substrate-free HfO2 film 8 cation layers thick, cut parallel to the (112) plane of the tetragonal P42/nmc crystal, orientation referred to a 3.6 Å × 3.6 Å × 5.2 Å cell, in-plane strain εxx = εyy = -3%, uncovered faces; LDA on r2SCAN+rVV10 geometries (remark: not checked against measurements; it may have no barrier to the lower form; only metastable); surface energy γ (mean of both faces, relative to the equally strained crystal) 1.85 J m-2; total energy referenced to the zero-strain bulk monoclinic phase (space group P21/c) 643.1 meV per cation; abs(E_vac(top face) − E_vac(bottom face)) 0.00 eV
free-standing β-Ga2O3 (001) slab (C2/m phase) with 3 cation layers, Miller indices referred to a 12.2 × 3.0 × 5.8 Å cell, clean surface; LDA on r2SCAN+rVV10 geometries (remark: not checked against measurements; it may have no barrier to the lower form; only metastable); surface energy γ (mean of both faces) 1.77 J m-2; energy relative to the bulk β (C2/m) phase 686.1 meV per cation; abs(E_vac(top face) − E_vac(bottom face)) 0.10 eV
slab model of the orthorhombic Pca21 Hf0.5Zr0.5O2 (111) surface (free-standing, 5 cation layers), polar axis along c, alternating Hf and Zr planes, 3 H2O adsorbed on each surface and 1 H⁺ transferred from the positive to the negative surface per 45 Å² cell; r2SCAN+rVV10 (remark: not checked against measurements); surface energy γ (mean of both faces, relative to the crystal and free H2O at 0 K) 0.09 J m-2; E_form from bulk monoclinic P21/c and free molecular H2O at 0 K 63.2 meV per cation; E(parent bulk) − E(monoclinic P21/c bulk) 38.7 meV per cation; E_ads(H2O) per cell vs. the bare slab (negative = favourable) -8.928 eV
slab model of the orthorhombic Pca21 ZrO2 (111) surface (free-standing, 10 cation layers), polar along c, each face carrying 4 H2O per 46 Å² cell, with 1 H⁺ fewer on the positive face and 1 more on the negative face; PBEsol on r2SCAN+rVV10 geometries (remark: not checked against measurements); surface energy γ (mean of both faces, relative to the crystal and free H2O at 0 K) -0.40 J m-2; E_form from bulk monoclinic P21/c and free molecular H2O at 0 K -4.8 meV per cation; E(parent bulk) − E(monoclinic P21/c bulk) 52.3 meV per cation; E_ads(H2O) per cell vs. the bare slab (negative = favourable) -10.492 eV
trigonal Ni2Al3 intermetallic (space group P-3m1), (11-21) facet, outer planes as cut: Al/Ni/Al/Al at depths of 0.0/0.3/0.7/1.2 Å, axes: 4.0 × 4.0 × 4.9 Å; RPBE//rev-vdW-DF2 (remark: not checked against measurements); surface energy γ (at mid-range chemical potentials) 1.71 J m-2
tetragonal niobium trialuminide (space group I4/mmm), (0 0 1) facet, outer planes as cut: Al2/AlNb/Al2/AlNb at depths of 0.0/2.2/4.3/6.5 Å, axes: 3.8 × 3.8 × 8.6 Å; optB88-vdW//rev-vdW-DF2 (remark: not checked against measurements); surface energy γ (at mid-range chemical potentials) 1.81 J m-2
a free-standing (210) film of 16 cation layers cut from rock salt (Fm-3m) MgO, 2×1 cell, with 2 H2O taken up on each face per 39 Å² cell; one-shot HSE06 on r2SCAN+rVV10 orbitals and geometries (remark: the same calculation in r2SCAN+rVV10 missed its lab check); surface energy γ (mean of both faces, relative to the crystal and free H2O at 0 K) 0.27 J m-2; adsorption energy per H2O relative to the bare film (negative if favorable) -1.796 eV
freestanding anatase-phase (I41/amd) TiO2 nanosheet with (101) faces and 4 cation layers, 2×1 cell, with 2 × (O replaced by 2 F) on each face per 39 Å² cell; r2SCAN+rVV10 (remark: not checked against measurements); surface energy γ (mean of both faces, relative to the crystal and free HF and H2O at 0 K) -0.47 J m-2; ΔE_rxn per O exchanged for 2 F (clean-slab reference, HF consumed, H2O formed, negative if favored) -1.582 eV; abs(E_vac(top face) − E_vac(bottom face)) 0.00 eV; IE shift vs. bare film (from bulk Ev, avg. of both faces) 1.80 eV
free-standing (0001) film of 6 cation layers cut from layered hexagonal (P63/mmc) AlN, Miller indices referred to a 3.3 × 3.3 × 4.1 Å cell, clean surface; r2SCAN on r2SCAN+rVV10 geometries (remark: not checked against measurements); surface energy γ (mean of both faces) 0.96 J m-2; energy relative to bulk wurtzite (P63mc) 409.3 meV per cation; energy of the crystal that it was cut from relative to the bulk wurtzite (P63mc) phase 221.8 meV per cation; abs(E_vac(top face) − E_vac(bottom face)) 0.00 eV
cubic rhodium aluminide (space group Pm-3m), (2 1 1) facet; r2SCAN+rVV10//rev-vdW-DF2 (remark: not checked against measurements); surface energy γ 2.57 J m-2
free-standing wz-GaN(11-20) (bulk space group P6_3mc, thickness of 10 cation layers), bare surfaces; LDA on r2SCAN+rVV10 geometries (remark: not checked against measurements); surface energy γ (mean of both faces) 2.04 J m-2; energy relative to bulk wurtzite (P63mc) 364.6 meV per cation; abs(E_vac(top face) − E_vac(bottom face)) 0.00 eV
cubic copper (space group Fm-3m), (5 5 3) facet, stepped surface with (111) terraces, unreconstructed; PBEsol (remark: not checked against measurements); surface energy γ 1.77 J m-2; vs measured: Cu (Fm-3m): mean surface energy = 1.72 J/m² (at melting point)
orthorhombic nickel monosilicide (space group Pnma), (1 1 1) facet, outer planes as cut: Si/Si/Ni/Si at depths of 0.0/0.1/0.2/0.4 Å, axes: 5.2 × 3.4 × 5.6 Å; optB88-vdW//rev-vdW-DF2 (remark: not checked against measurements); surface energy γ (at mid-range chemical potentials) 1.96 J m-2
NiSi2, (335) surface, fluorite structure, unreconstructed, terrace ending in a whole Si-Ni-Si layer, vicinal to (111), second lowest-energy edge termination in PBEsol at midway chemical potentials, whose least coordinated atom is Si with 5 neighbours, with 1 more Si atom per period than the crystal and its terraces would have; r2SCAN+rVV10 on rescaled PBEsol geometries (remark: not checked against measurements); surface energy γ (chemical potentials midway between the pure elements' limits) 1.67 J m-2
hexagonal palladium silicide (space group P-62m), (10-10) facet, outer planes as cut: Si/Pd/Pd2Si/Pd at depths of 0.0/0.4/1.9/3.4 Å; rev-vdW-DF2 (remark: not checked against measurements); surface energy γ (at mid-range chemical potentials) 1.94 J m-2; surface energy γ (Si-poor limit) 2.16 J m-2; surface energy γ (Si-rich limit) 1.72 J m-2
free-standing (100)-cut slab of CaF₂-type CeO2 (Fm-3m) containing 6 cation planes, each surface carrying 1 added H2O per 29 Å²; HSE06 on r2SCAN+rVV10 geometries (remark: the same calculation in r2SCAN+rVV10 missed its lab check); surface energy γ (mean of both faces, relative to the crystal and free H2O at 0 K) 0.75 J m-2; adsorption energy per H2O relative to the bare film (negative if favorable) -1.439 eV
hexagonal vanadium disilicide (space group P6222), (10-12) facet, outer planes as cut: VSi/Si/Si2/Si at depths of 0.0/0.4/0.8/1.3 Å; RPBE//rev-vdW-DF2 (remark: not checked against measurements); surface energy γ (at mid-range chemical potentials) 2.27 J m-2
a free-standing (100) film of 10 cation layers cut from α-PbO2-type (Pbcn) SnO2, indexed on a 4.7 × 5.7 × 5.2 Å cell, bare; r2SCAN on r2SCAN+rVV10 geometries (remark: not checked against measurements); surface energy γ (mean of both faces) 1.91 J m-2; excess energy over the rutile-type (P42/mnm) bulk crystal 408.4 meV per cation; bulk energy of the corresponding polymorph with respect to rutile (P42/mnm) 50.4 meV per cation; abs(E_vac(top face) − E_vac(bottom face)) 0.00 eV
cubic scandium trialuminide (space group Pm-3m), (1 0 0) facet, outer planes as cut: AlSc/Al2/AlSc/Al2 at depths of 0.0/2.0/4.1/6.1 Å; r2SCAN+rVV10//rev-vdW-DF2 (remark: not checked against measurements); surface energy γ (at mid-range chemical potentials) 1.58 J m-2
tetragonal copper dialuminide (space group I4/mcm), (1 1 0) facet, outer planes as cut: Al2/Al/Cu2/Al at depths of 0.0/1.4/2.1/2.9 Å, axes: 6.0 × 6.0 × 4.9 Å; rev-vdW-DF2 (remark: not checked against measurements); surface energy γ (at mid-range chemical potentials) 1.16 J m-2; surface energy γ (Al-poor limit) 1.18 J m-2; surface energy γ (Al-rich limit) 1.14 J m-2